Calculated properties

Si(100)-(2×1), with one H on each dimer atom, etch step (*Si)2(*SiH)SiH + HBr(g) → (*Si)2(*SiH)SiBr + H2(g) (HBr replacing H), 1.18 nm² cell by transition-state theory on RPBE//r2SCAN+rVV10 (remark: r2SCAN+rVV10 missed its lab check on barriers) -> lg(r/s⁻¹) per free surface site at 25 °C, starting from the gas at a pressure of 1 Torr -21.6, lg(r/s⁻¹) per free surface site at 250 °C, starting from the gas at a pressure of 1 Torr -11.0, lg(r/s⁻¹) per free surface site at 600 °C, starting from the gas at a pressure of 1 Torr -5.2
amorphous Ga2O3, O atom (neighbours Ga at 1.86 Å (which has 5 O), Ga at 1.90 Å (4 O), Ga at 1.95 Å (4 O); 2.54 Å from the defect) at interstitial H (charge 0; as H on metal; nearest metals Ga at 1.8 Å, Ga at 2.3 Å, Ga at 2.7 Å, Ga at 3.0 Å and Ga at 3.0 Å) by HSE06 on r2SCAN geometries (remark: a learned potential made the glass; this form is never the stable one in HSE06) -> A_iso(¹⁷O) -38.2 MHz, principal value of A(¹⁷O) with the smallest magnitude -30.6 MHz, principal value of A(¹⁷O) with the second-largest magnitude -30.7 MHz, largest-magnitude ¹⁷O A-tensor principal component -53.4 MHz
GaAs [F-43m], ordered substitutional alloy with Mg occupying 1/8 of the Ga sites, charge-neutral Ga7MgAs8 cell with F-43m symmetry, under [111] uniaxial tensile stress, remaining stresses zero by DFT (r2SCAN) -> true tensile stress at 14.4% strain 11.3 GPa, true tensile stress at 15% strain 11.2 GPa, true tensile stress at 15.6% strain 11.2 GPa, true tensile stress at 16.2% strain 10.1 GPa, true tensile stress at 17.5% strain 6.98 GPa
gaseous cyclo[C(CO)CHCHCHCH], 10 Pa in 100 Pa of N2 by unimolecular rate theory on r2SCAN-D4//PBE0-D3(BJ) (remark: the same calculation in ωB97M-V missed its lab check on main-group rates; faster routes may be missing) -> log10 of the upper-bound overall first-order rate of one-step unimolecular decomposition in s⁻¹ at 100 °C -28.7, log10 of the upper-bound overall first-order rate of one-step unimolecular decomposition in s⁻¹ at 200 °C -18.7, log10 of the upper-bound overall first-order rate of one-step unimolecular decomposition in s⁻¹ at 300 °C -12.2, log10 of the upper-bound overall first-order rate of one-step unimolecular decomposition in s⁻¹ at 400 °C -7.7, lower-limit temperature for total one-step unimolecular decomposition at 0.01 s⁻¹ 590 °C
hydroxylated monoclinic ZrO2 (001) facet with 7.5 μ-OH groups per nm², surface Zr atom (bonded to 6 O, and to O of the adsorbate; 1.1 Å below the adsorbate-free surface's top heavy atom) beside the adsorbed product of the step O-H* + MoO2Cl2 → O-MoO2Cl* + HCl, θ = 0.93 nm⁻² by r2SCAN on r2SCAN+rVV10 geometries (remark: the product may have lower forms) -> Q_Bader of Zr (ground state) 2.66 e, final-state Bader charge of Zr, including the core-hole charge 2.72 e
Mo/O/Mo sandwich with bcc (110) leads and an O coverage of 55.2 atoms/nm², sequence from the lowest layer up, close-packed atomic rows parallel to each other by LDA + Landauer transport (remark: the same calculation in r2SCAN missed its lab check on sharp joins of pure metals; an idealized interface; a lower structure may exist) -> ASR (area-specific resistance) 8.81 fΩ m², electron reflection coefficient R (mean) 91.4 %, ballistic Landauer conductance per unit area 0.1038 ×10¹⁵ S/m²
gas-phase dissociative ionization e⁻ + TaCl(OEt) → TaCl⁺ + OEt + 2 e⁻ by B2GP-PLYP-D3(BJ)//ωB97X-D3(BJ) (remark: not checked against measurements; a ground state's spin is unsure; a structure keeps a stray imaginary mode) -> 0 K thermochemical threshold energy 13.02 eV
reaction TiCl4(g) + SiCl4(g) + 4 H2(g) → TiSi(s) + 8 HCl(g) by rev-vdW-DF2 (remark: this method missed its lab check, putting depositions too far uphill) -> electronic contribution to the reaction energy 6.20 eV, thermodynamic driving force as ΔG of reaction at 200 °C, each gas at 1 bar 4.74 eV, thermodynamic driving force as ΔG of reaction at 300 °C, each gas at 1 bar 4.43 eV, thermodynamic driving force as ΔG of reaction at 400 °C, each gas at 1 bar 4.13 eV
CsCl-type IrGa [Pm-3m], r2SCAN structure by DFT (PBEsol) -> ρ₀ × λ, isotropic constant electron mean free path 17.6 ×10⁻¹⁶ Ω m²
RuAl [Pm-3m], S at the Al position by LAK + defect scattering theory (remark: not checked against measurements) -> residual resistivity increase per at.% of defects, dilute limit 3.37 μΩ cm per at.%
amorphous InGaZnO4 with 6.9 OH per nm², reaction O-H* + Si2Cl6 → O-Si(SiCl3)Cl2* + HCl (first ligand exchange; SiCl3 = trichlorosilyl), 1.16 nm² cell by ωB97M-V//r2SCAN+rVV10 (remark: not checked against measurements; a more strongly bound state lies off this path; one patch of a glass that a learned potential made) -> ΔE_ads before reaction (negative if bound) -1.39 eV
amorphous In-Ga-Zn oxide (In:Ga:Zn = 3:1:2), Zn atom (bonded to 5 O; 3.74 Å from the defect) at an O vacancy holding one H (charge +1; as H on metal; the missing O was bonded to 2 In, 1 Ga and 1 Zn; nearest metals In at 2.0 Å, In at 2.2 Å, Ga at 2.3 Å, Zn at 2.9 Å and Ga at 3.3 Å) by DFT (r2SCAN) (remark: such values missed their lab check; a learned potential made the glass) -> C_Q(⁶⁷Zn) 13.7 MHz, EFG tensor asymmetry 0.54
clean (110) facet of W, reaction Ru(tmm)(CO)3 → C7H5O3Ru* + H* (by C-H scission; Ru(tmm)(CO)3 = tricarbonyl(trimethylenemethane)ruthenium) at a full inhibitor layer of (dimethylamino)trimethylsilane (bound by SiMe3(NMe2) → SiC5H14N* + ½ H2; 2.0 per nm²), cell footprint 1.48 nm² by r2SCAN+rVV10 -> Bader net atomic charge of the reacting C at the saddle point -0.53 e, Bader net atomic charge of the reacting H at the saddle point -0.13 e
the reaction O2* → 2 O* on Rh(111) precovered with 6.0 O per nm², 1.01 nm² cell by harmonic transition-state theory on r2SCAN+rVV10//rev-vdW-DF2 (remark: the same calculation in rev-vdW-DF2 missed its lab check on clean surfaces' barriers; any barrier to entering the layer is left out; the slab's lower magnetic state isn't used) -> log10 of the reactive sticking coefficient at 300 °C, neglecting site blocking by the layer 0.0
hydroxylated m-HfO2(-111) with terminal and bridging OH coverages of 2.3 and 2.3 nm⁻², C atom (bonded to O and Ru; one of 3 alike) of intact adsorbed tricarbonyl(1,3-cyclohexadiene)ruthenium, θ = 0.76 nm⁻² by r2SCAN ΔSCF on r2SCAN+rVV10 geometries (remark: not checked against measurements) -> initial-state part of the C 1s shift (relative to C bonded to O and Ru in gaseous Ru(chd)(CO)3) 1.00 eV
SiMe3Cl adsorbed on Ge(100)-(2×1), with one H on each dimer atom, molecular adsorbate, areal density 0.78 nm⁻² by r2SCAN+rVV10 -> deformation energy of the substrate 0.02 eV, adsorbate deformation energy 0.01 eV, E_int between the deformed adsorbate and surface -0.36 eV, non-local dispersion part of the adsorption energy -0.29 eV
ligand-transfer intermediate in the gas-phase reaction HfI4 + AlH(CH3)2 → HfHI3 + Al(CH3)2I, on the singlet surface, new bonds made with the old ones still present by r2SCAN-D4//ωB97X-D3(BJ) (remark: not checked against measurements) -> enthalpy at 298 K with respect to the infinitely separated reactants -94.5 kJ/mol
gaseous MoH4, name: molybdenum tetrahydride by B2GP-PLYP-D3(BJ)//ωB97X-D3(BJ) (remark: the singlet is spin-contaminated, so the true gap is probably about twice this) -> singlet–triplet electronic energy gap (ES − ET) 0.47 eV
gas-phase dissociation Ti(NHMe)4⁺ → Ti(NHMe)3 + NHMe⁺ (rearranged) by ωB97M-V//ωB97X-D3(BJ) (remark: not checked against measurements) -> dissociation energy D_0 2.06 eV
clean (111) facet of Cu, reaction [C4H9O3P]H* + Hf(NEtMe)4 → [C4H9O3P]Hf(NEtMe)3* + HNEtMe (Hf(NEtMe)4 = tetrakis(ethylmethylamido)hafnium) at a full inhibitor layer of butylphosphonic acid (bound by BuPO3H2 → PC4H10O3* + ½ H2; 5.4 per nm²), less one molecule per cell,, cell footprint 1.48 nm² by r2SCAN+rVV10 (remark: an unconfirmed saddle; the reference layer relaxed to a lower form) -> transition-state H–N distance (reacting atoms) 1.03 Å, transition-state Hf–O distance (reacting atoms) 3.00 Å, transition-state O–H distance (reacting atoms) 1.85 Å, transition-state Hf–N distance (reacting atoms) 2.34 Å
the gas-phase dissociative ionization e⁻ + TaO → Ta + O⁺ + 2 e⁻ by CCSD(T)//ωB97X-D3(BJ) (remark: not checked against measurements; some of this molecule's thresholds have a large triples correction; includes a large, rough spin-orbit shift; an atom's spin-orbit lowering may be too small) -> 0 K thermochemical threshold energy 21.49 eV
a-HfSiO4, one He atom, diffusion bottleneck of a single cell, in an Hf2Si3O5 ring, centered 2.28 Å from the closest atom of the guest-free glass, closest contact d(He–O) = 2.39 Å by transition-state theory on r2SCAN+rVV10 (remark: not checked against measurements; a learned potential made the glass; uncertain by an order of magnitude or more; a real film may be far more permeable) -> log10 permeability coefficient (mol m⁻¹ s⁻¹ Pa⁻¹) for that cell at 25 °C, dilute gas -17.5, log10 permeability coefficient (mol m⁻¹ s⁻¹ Pa⁻¹) for that cell at 200 °C, dilute gas -15.9, log10 permeability coefficient (mol m⁻¹ s⁻¹ Pa⁻¹) for that cell at 400 °C, dilute gas -15.1, log10 permeability coefficient (mol m⁻¹ s⁻¹ Pa⁻¹) for that cell at 900 °C, dilute gas -14.2
aqueous [AlCl(OH)(H2O)4]⁺ ion, oct., spin mult. 1 by B3LYP-D4/C-PCM with no outer waters -> bond distance R(Al–Cl) 2.290 Å, Al–O(hydroxide) bond distance 1.775 Å, r_min(Al–O_water) 1.966 Å, longest Al–OH2 bond length 1.986 Å
amorphous In-Ga-Zn-O (In:Ga:Zn = 2:1:1), O atom (bonded to 1 In and 2 Ga; 2.78 Å from the defect) at an O vacancy holding two H (charge 0; as two H on metals; the missing O was bonded to 1 In, 1 Ga and 2 Zn; nearest metals In at 1.9 Å, Ga at 2.0 Å, Zn at 2.1 Å, Zn at 2.2 Å and Zn at 3.6 Å) by HSE06 on r2SCAN geometries (remark: such values missed their lab check; a learned potential made the glass) -> C_Q(¹⁷O) 5.07 MHz
HCHO* → CH2* + O* on Ir(211) by rev-vdW-DF2 (remark: this method missed its lab check) -> intrinsic activation energy of the surface step, from the adsorbed reactant 0.98 eV, Ea,app (from the gas-phase reactant) -0.82 eV
reaction of AlF3 with SiHCl3 to form Al(SiCl3)F2 and HF in the gas phase by transition-state theory with Eckart tunneling on ωB97M-V//ωB97X-D3(BJ) (remark: not checked against measurements) -> log₁₀ of the rate coefficient in cm³ molecule⁻¹ s⁻¹ at 100 °C in the high-pressure limit -37.9, log₁₀ of the rate coefficient in cm³ molecule⁻¹ s⁻¹ at 200 °C in the high-pressure limit -32.8, log₁₀ of the rate coefficient in cm³ molecule⁻¹ s⁻¹ at 300 °C in the high-pressure limit -29.5, log₁₀ of the rate coefficient in cm³ molecule⁻¹ s⁻¹ at 400 °C in the high-pressure limit -27.2
β-Si3N4, Si vacancy neighboring Ge at the Si position, charge -1, spin 1/2, about C1 symmetry, nucleus: N with 3 Si at 1.74 to 1.75 Å, 2.6 Å from the atom with the most spin by r2SCAN on HSE06 geometries -> e²Qq/h (¹⁴N) -1.77 MHz, spin-up minus spin-down electron count in the atom's Voronoi cell 0.102 electrons
BHOC(CF3)(CHC(CF3)(O))* → hfac* + BH* on Ru(0001), hfac: hexafluoroacetylacetonate by r2SCAN+rVV10//rev-vdW-DF2 (remark: the same calculation in rev-vdW-DF2 missed its lab check) -> intrinsic activation energy of the surface step, from the adsorbed reactant 1.13 eV
gas-phase dissociative electron attachment e⁻ + In(iPr-fmd)2 → In(iPr-fmd) + iPr-fmd⁻, iPr-fmd: N,N'-diisopropylformamidinato by ωB97M-V//ωB97X-D3(BJ) (remark: not checked against measurements) -> 0 K thermochemical threshold energy -0.41 eV
amorphous Si40O70 (SiOₓ, x = 1.75), reaction Si-O + HF → Si-F + H-O of one molecule with one Si-O bond, arithmetic mean across 3 typical bonds by r2SCAN+rVV10 (remark: this method missed its lab check on reaction energies; the glass is a bond-switching model; at some sites the attacked bond doesn't fully break) -> reaction energy relative to the gas-phase molecule and the pristine glass (negative = exothermic) 0.48 eV
Hf(NEtMe)4 adsorbed on bare AlN(10-10), molecular adsorbate, areal density 0.59 nm⁻² by ωB97M-V//r2SCAN+rVV10 (remark: not checked against measurements; partly dissociated, with a bond stretched by over 18%; at best metastable, as a reacted form is lower in r2SCAN+rVV10) -> adsorption energy, defined as E(adsorbate/surface) − E(surface) − E(free adsorbate) -5.88 eV
SrTiO3 with the perovskite structure, (111) film clamped to the lattice of CaRuO3, space group P-1, pseudocubic axes a ≤ b ≤ c by DFT (PBEsol) (remark: the same calculation in r2SCAN+rVV10 missed its lab check; r2SCAN+rVV10 missed a lab check of how strain shifts anatase's soft mode; omits the quantum motion that keeps real SrTiO3 non-polar) -> soft-mode frequency (E ∥ a) 59 cm-1, ω_soft (E ∥ b) 59 cm-1, soft-mode wavenumber along c 59 cm-1, soft-mode fraction of the ionic dielectric constant along a 0.75, soft-mode fraction of the ionic dielectric constant along b 0.59, proportion of the ionic dielectric response along c arising from the soft phonon 0.26